* β-Si3N4(0001) with 6.0 Cl and 6.0 NH per nm², recoil ejection of NH from the surface, 11.86 eV center-of-mass recoil of NH along the outward normal, with its N atom 1.88 Å below the highest atom and 2 N-Si bonds to the substrate, cell area 1.50 nm², T = 0 K, one trajectory: r²SCAN molecular dynamics magnetic moment summed over the atomic spheres of the NH at 150.34 fs 1.25 μB, magnetic moment summed over the atomic spheres of the NH at 190.84 fs 1.26 μB, magnetic moment summed over the atomic spheres of the NH at 222.34 fs 1.26 μB